Sr3Cu2Fe2O5S2 [I4/mmm], (001) surface, ending in half a plane of Cu over S; r²SCAN; local magnetic moment of the topmost Fe atoms 3.58 μ_B